Q: What does DFT (PBEsol) give for orthorhombic VCoAs [Pnma]?
A: The largest local moment is 0.75 Bohr magnetons, the magnetisation μ0M is 0.00 T, the absolute spin polarisation at the Fermi level is 0.00 % and the energy change from FM to the most stable non-FM ordering is -5 meV per magnetic atom.

Task: estimate the r2SCAN, from the optical spectrum result for NiAs-type titanium monoantimonide [P6_3/mmc].
Answer: intraband plasma frequency 2.17 eV